strontianite (SrCO3) (Pnma), Ba on Sr's site, in the growth that favours it most | r2SCAN with HSE06 band edges (remark: further charges may be stable) | E$_{form}$ at the VBM (q = 0) 0.33 eV
LaCO (C2/m), F dopant on an O site, at the allowed chemical potentials that minimize its formation energy | r2SCAN with HSE06 band edges (remark: further charges may be stable) | E$_{form}$ at the VBM (q = +1) -3.31 eV
La$_3$CuGeSe$_7$ (P6$_3$), Mg dopant on a Cu site, at the allowed chemical potentials that minimize its formation energy | r2SCAN+rVV10 with HSE06 band edges (remark: further charges may be stable) | E$_{form}$ at the VBM (q = +1) -0.60 eV | E$_{form}$ at the VBM (q = 0) 1.51 eV
NaLaGa$_4$S$_8$ (Fddd), F dopant on a S site, 32h site at (0.0, 0.34, 0.5), under the most favorable growth conditions for the defect | r2SCAN with HSE06 band edges | E$_{form}$ at the VBM (q = +1) -0.44 eV | E$_{form}$ at the VBM (q = -1) 4.23 eV